First-principles data

With HISS, we obtain for an O vacancy near the interface of amorphous Al2O3 on amorphous InGa3Zn2O8 (1.2 Å into the amorphous Al2O3 from interface 1, total charge +2, reaction: H in the O vacancy + H on a nearby anion → the vacancy + H2) (remark: one path at one site in one model; may include a change elsewhere in the stack; not checked against measurements) a forward barrier height of 1.83 eV, an E$_{TS}$ − E$_{FS}$ of 0.68 eV and a reaction energy, ΔE of 1.16 eV.
With DFT-r2SCAN, we obtain for V_N defect in the interface region of SiO$_2$ on GaN(1$\bar{1}$00) (0.5 Å into the GaN from interface 1, total charge +2, reaction: H in the N vacancy → the vacancy + H on a nearby anion) (remark: one path at one site in one model; not checked against measurements) a forward barrier height of 2.25 eV, an E$_{TS}$ − E$_{FS}$ of 2.93 eV and a reaction energy, ΔE of -0.68 eV.
With DFT-HSE06, we obtain for a twofold-coordinated N with a dangling bond (bonded to two Si) near the Si$_2$N$_2$O/Si(001) interface (0.9 Å into the amorphous Si2N2O from interface 1, total charge -1, reaction: N-H + H in a bond of the channel → bare N + H2) (remark: one path at one site in one model; the bonds that change differ from those named; not checked against measurements) a forward barrier height of 1.56 eV, an E$_{TS}$ − E$_{FS}$ of 0.83 eV and a reaction energy, ΔE of 0.72 eV.
Calculations on an O vacancy near the interface of amorphous Al2O3 on amorphous InGaZn4O7 (1.4 Å into the amorphous InGaZn4O7 from interface 2, total charge 0, reaction: the O vacancy + H2 → 2 H on its cations) with HISS (remark: one path at one site in one model; the reactants have a lower arrangement; not checked against measurements) yield a forward barrier height of 0.45 eV and a reaction energy, ΔE of -1.04 eV.
Calculations on a Ga dangling bond (backed by two As and one O) near the interface of Al2O3 on Ga-terminated GaAs(001) (0.8 Å into the GaAs from interface 1, the upper cation-terminated (001) face of GaAs against Al2O3, total charge 0, reaction: Ga-H + H′2 → Ga-H′ + HH′) with HISS (remark: one path at one site in one model; the start was held apart, and is no minimum; a doubtful saddle; no saddle lies above both ends; not checked against measurements) yield a forward barrier height of 0.00 eV.
With DFT-HSE06, we obtain for normal Zn-O bond near the interface of a-SiO$_2$ on a-InGaZnO$_4$ (0.6 Å into the amorphous SiO2 from interface 1, total charge 0, reaction: Zn-O + H2 → Zn-H + H-O) (remark: one path at one site in one model; the bonds that change differ from those named; not checked against measurements) a forward barrier height of 2.44 eV, an E$_{TS}$ − E$_{FS}$ of 0.38 eV and a reaction energy, ΔE of 2.06 eV.
With DFT-HSE06, we obtain for an O vacancy near the amorphous Al$_2$O$_3$/β-Ga$_2$O$_3$($\bar{2}$01) interface (6.0 Å into the β-Ga2O3 from interface 1, total charge 0, reaction: the O vacancy + H2 → 2 H on its cations) (remark: one path at one site in one model; the H2 is bound to the site; the start is hardly a minimum; not checked against measurements) a forward barrier height of 0.01 eV and a reaction energy, ΔE of -1.82 eV.
Calculations on an N vacancy near the heterointerface of Al$_{0.25}$Ga$_{0.75}$N grown pseudomorphically on GaN(0001) (1.0 Å into the Al0.25Ga0.75N from interface 1, the Ga face, (0001), of GaN against Al0.25Ga0.75N, total charge +2, reaction: H in the N vacancy → the vacancy + H on a nearby anion) with DFT-HSE06 (remark: one path at one site in one model; not checked against measurements) yield a forward barrier height of 2.38 eV.
Calculations on oxygen vacancy near the a-Al$_2$O$_3$/a-In$_3$GaZn$_2$O$_8$ interface (1.4 Å into the amorphous Al2O3 from interface 2, total charge 0, reaction: the O vacancy + H2 → 2 H on its cations) with HISS (remark: one path at one site in one model; the reactants have a lower arrangement; not checked against measurements) yield a forward barrier height of 0.88 eV and a reaction energy, ΔE of -1.64 eV.
With RPBE, we obtain for a regular Al-O bond near the interface of Al2O3 on Al0.25Ga0.75N(0001) (1.6 Å into the amorphous Al2O3 from interface 1, the Ga face, (0001), of Al0.25Ga0.75N against Al2O3, total charge 0, reaction: among the atoms of Al-O + H2O, a step that breaks Ga-O, O-Al, O-Al, Al-O and O-H and forms Ga-O, Al-O, O-H, O-Al, Al-O, Al-O and Al-O) (remark: one path at one site in one model; a more direct path may be much lower; more than one step, with one saddle converged; not checked against measurements) a forward barrier height of 0.67 eV and an E$_{TS}$ − E$_{FS}$ of 1.35 eV.
Calculations on a Si dangling bond (back-bonded to two Ge and one O) near the HfO$_2$/SiO$_2$/Si$_{0.75}$Ge$_{0.25}$(001) interface with Si$_{0.75}$Ge$_{0.25}$ strained to Si (0.4 Å into the Si0.75Ge0.25 from interface 4, the lower (001) face of Si0.75Ge0.25 against SiO2, total charge +1, reaction: Si-H + H in a bond of the channel → bare Si + H2) with DFT-r2SCAN (remark: one path at one site in one model; the same calculation in HSE06 missed its lab check) yield a forward barrier height of 1.22 eV, an E$_{TS}$ − E$_{FS}$ of 0.85 eV and a reaction energy, ΔE of 0.37 eV.
With DFT-HSE06, we obtain for a Si dangling bond (backed by three Si) near the interface of SiO2 on Si0.75Ge0.25(001) strained to Si (0.8 Å into the Si0.75Ge0.25 from interface 2, total charge 0, reaction: Si-H → bare Si + H on a nearby anion) (remark: one path at one site in one model; this method missed its lab check) a forward barrier height of 2.80 eV, an E$_{TS}$ − E$_{FS}$ of 0.09 eV and a reaction energy, ΔE of 2.71 eV.
With DFT-HSE06, we obtain for a regular Hf-O bond near the interface of amorphous HfO2 on amorphous SiO2 (2.1 Å into the amorphous HfO2 from interface 1, total charge 0, reaction: Hf-O + H2 → Hf-H + H-O) (remark: one path at one site in one model; not checked against measurements) a forward barrier height of 1.87 eV, an E$_{TS}$ − E$_{FS}$ of 0.30 eV and a reaction energy, ΔE of 1.57 eV.
With DFT-HSE06, we obtain for a near-interface trivalent carbon defect (C in place of a top-layer Si, bound to three C) in model 4 of the polar-face SiO$_2$/4H-SiC stack (0.9 Å into the 4H-SiC from interface 1, the Si face, (0001), of 4H-SiC against SiO2, total charge 0, reaction: C• + H2O → C-OH + H) (remark: one path at one site in one model; not checked against measurements) a forward barrier height of 2.40 eV, an E$_{TS}$ − E$_{FS}$ of 0.87 eV and a reaction energy, ΔE of 1.53 eV.
With RPBE, we obtain for a Si dangling bond back-bonded to three O atoms near the Si(110)/SiO$_2$ interface, model 2 (3.5 Å into the amorphous SiO2 from interface 1, total charge 0, reaction: Si• + H2 → Si-H + H) (remark: one path at one site in one model; the same calculation in HSE06 missed its lab check) a forward barrier height of 0.75 eV, an E$_{TS}$ − E$_{FS}$ of 0.18 eV and a reaction energy, ΔE of 0.58 eV.
Calculations on a dangling bond on an As atom bonded to one Al, one Ga and one In, near the interface of Al$_2$O$_3$ with As-terminated In$_{0.5}$Ga$_{0.5}$As(001) (1.1 Å into the In0.5Ga0.5As from interface 1, the upper As-terminated (001) face of In0.5Ga0.5As against Al2O3, total charge +1, reaction: As-H + H in a bond of the channel → bare As + H2) with HISS (remark: one path at one site in one model; the bonds that change differ from those named; not checked against measurements) yield a forward barrier height of 1.62 eV, an E$_{TS}$ − E$_{FS}$ of 1.28 eV and a reaction energy, ΔE of 0.34 eV.
Calculations on an O vacancy near the interface of HfO$_2$/SiO$_2$ on Si(110) (1.2 Å into the amorphous SiO2 from interface 1, the upper (110) face of Si against SiO2, total charge 0, reaction: Si-Si + H2 → Si-H + H-Si) with DFT-r2SCAN (remark: one path at one site in one model; not checked against measurements) yield a forward barrier height of 1.33 eV, an E$_{TS}$ − E$_{FS}$ of 2.58 eV and a reaction energy, ΔE of -1.24 eV.
Calculations on oxygen vacancy (V_O) in the vicinity of the Si$_4$O$_5$N$_2$/Si(001) interface (0.3 Å into the amorphous Si4O5N2 from interface 1, total charge 0, reaction: Si-Si + HF → Si-F + H-Si) with DFT-HSE06 (remark: one path at one site in one model; the reactants have a lower arrangement; not checked against measurements) yield a forward barrier height of 0.47 eV and a reaction energy, ΔE of -2.30 eV.
Calculations on normal In-O bond near the interface of a-HfO$_2$ on a-InGaZn$_4$O$_7$ (0.7 Å into the amorphous InGaZn4O7 from interface 2, total charge 0, reaction: among the atoms of In-O + H2O, a step that breaks Zn-O, O-Hf, Hf-O, Hf-O and O-H and forms In-O, Zn-O, Hf-O and O-H) with HISS (remark: one path at one site in one model; a more direct path may be much lower; not checked against measurements) yield a forward barrier height of 0.62 eV and an E$_{TS}$ − E$_{FS}$ of 0.43 eV.
With HISS, we obtain for regular O atom near the a-HfO$_2$/a-In$_3$GaZn$_2$O$_8$ interface (1.6 Å into the amorphous In3GaZn2O8 from interface 2, total charge +1, reaction: O-H → H on another O, sought towards the channel's middle) (remark: one path at one site in one model; a doubtful saddle; no saddle lies above both ends; the reactants have a lower arrangement; not checked against measurements) a forward barrier height of 0.33 eV.
Calculations on regular O atom near the a-Al$_2$O$_3$/a-InGaZnO$_4$ interface (5.1 Å into the amorphous Al2O3 from interface 1, total charge +1, reaction: O-H → H on another O, sought towards the channel's middle) with DFT-r2SCAN (remark: one path at one site in one model; not checked against measurements) yield a forward barrier height of 0.56 eV, an E$_{TS}$ − E$_{FS}$ of 0.77 eV and a reaction energy, ΔE of -0.22 eV.
With HISS, we obtain for a regular O atom near the interface of amorphous SiO2 on β-Ga2O3(-201) (0.4 Å into the amorphous SiO2 from interface 2, total charge +1, reaction: O-H → H on another O, sought towards the channel's middle) (remark: one path at one site in one model; not checked against measurements) a forward barrier height of 0.73 eV, an E$_{TS}$ − E$_{FS}$ of 0.30 eV and a reaction energy, ΔE of 0.43 eV.
Calculations on an O vacancy near the interface of HfO2 on Si(001) (0.3 Å into the amorphous HfO2 from interface 1, the upper (001) face of Si against HfO2, total charge 0, reaction: among the atoms of the O vacancy + H2, a step that breaks Si-H, Si-H and O-Hf and forms Si-H and Si-H) with DFT-HSE06 (remark: one path at one site in one model; a more direct path may be much lower; not checked against measurements) yield a forward barrier height of 1.16 eV and an E$_{TS}$ − E$_{FS}$ of 0.85 eV.
Calculations on an O vacancy near the SiO$_2$/strained-Si$_{0.5}$Ge$_{0.5}$(001) interface, strain set by Si (0.9 Å into the Si0.5Ge0.5 from interface 1, total charge 0, reaction: Si-Si + H2 → Si-H + H-Si) with DFT-HSE06 (remark: one path at one site in one model; the reactants have a lower arrangement; not checked against measurements) yield a forward barrier height of 1.45 eV and a reaction energy, ΔE of -0.64 eV.
Calculations on an N(Si)2 dangling-bond defect near the interfaces of Si$_3$N$_4$ with the polar faces of Al$_{0.25}$Ga$_{0.75}$N (3.3 Å into the amorphous Si3N4 from interface 1, the metal face, (0001), of Al0.25Ga0.75N against Si3N4, total charge 0, reaction: N-H + H′2 → N-H′ + HH′) with r2SCAN+rVV10 (remark: one path at one site in one model; not checked against measurements) yield a forward barrier height of 1.82 eV, an E$_{TS}$ − E$_{FS}$ of 1.82 eV and a reaction energy, ΔE of 0.00 eV.
With r2SCAN+rVV10, we obtain for an O vacancy near the interface of Al2O3 on GaN(0001) (1.1 Å into the amorphous Al2O3 from interface 2, the N face, (000-1), of GaN against Al2O3, total charge 0, reaction: among the atoms of the O vacancy + H2, a step that breaks O-Al, Al-O, Al-Al, Al-H and O-H and forms Al-O, Al-H, Al-H, Al-O, Al-H, Al-O and Al-H) (remark: one path at one site in one model; a more direct path may be much lower; the start differs between HSE06 and r2SCAN; not checked against measurements) a forward barrier height of 0.31 eV.
Calculations on a dangling bond of Si3≡C• type near the Al$_2$O$_3$/4H-SiC(0001) interface (1.0 Å into the 4H-SiC from interface 2, the C face, (000-1), of 4H-SiC against Al2O3, total charge 0, reaction: among the atoms of C• + H2, a step that breaks C-H and Al-H and forms C-H, Al-H and Al-H) with LC-ωPBE (remark: one path at one site in one model; a more direct path may be much lower; the dangling bond's spin starts on another atom; an end point may not be fully relaxed; more than one step, with one saddle converged; the path dips below its start; the same calculation in HSE06 missed its lab check) yield a forward barrier height of 0.20 eV.
With HISS, we obtain for a single oxygen vacancy near the interface between (100)-oriented orthorhombic Hf$_{0.5}$Zr$_{0.5}$O$_2$ and the amorphous SiO$_2$ beneath it (1.8 Å into the amorphous SiO2 from interface 1, total charge 0, reaction: Si-Si + a free H atom → Si• + H-Si, or a bridge of H) (remark: one path at one site in one model; an end point may not be fully relaxed; may include a change elsewhere in the stack; not checked against measurements) a forward barrier height of 0.06 eV.
Calculations on an N-Si2Ga dangling bond near the polar GaN/Si$_3$N$_4$ interfaces (1.3 Å into the amorphous Si3N4 from interface 1, the Ga face, (0001), of GaN against Si3N4, total charge +1, reaction: N-H + H on an anion → bare N + H2) with HISS (remark: one path at one site in one model; the bonds that change differ from those named; more than one step, with one saddle converged; a lower spin state wasn't relaxed; no saddle lies above both ends; not checked against measurements) yield a forward barrier height of 5.92 eV.
Calculations on regular O atom near the a-HfO$_2$/a-In$_2$O$_3$ interface (3.2 Å into the amorphous HfO2 from interface 1, total charge +1, reaction: O-H → H on another O, sought towards the channel's middle) with HISS (remark: one path at one site in one model; not checked against measurements) yield a forward barrier height of 0.53 eV, an E$_{TS}$ − E$_{FS}$ of 0.94 eV and a reaction energy, ΔE of -0.41 eV.
With DFT-HSE06, we obtain for a Ge DB backed by three Ge atoms near the Ge(001)/Al$_2$O$_3$ interface (0.7 Å into the Ge from interface 1, the upper (001) face of Ge against Al2O3, total charge +1, reaction: Ge-H → bare Ge + H in a nearby bond) (remark: one path at one site in one model; the bonds that change differ from those named; an end point may not be fully relaxed; more than one step, with one saddle converged; the path dips below its start; not checked against measurements) a forward barrier height of 0.34 eV.
Calculations on a Ge DB backed by three Ge atoms near the Ge(001)/SiO$_2$ interface (1.1 Å into the Ge from interface 2, total charge 0, reaction: Ge• + H2 → Ge-H + H) with DFT-r2SCAN (remark: one path at one site in one model; a doubtful saddle; no saddle lies above both ends; not checked against measurements) yield a forward barrier height of 1.53 eV.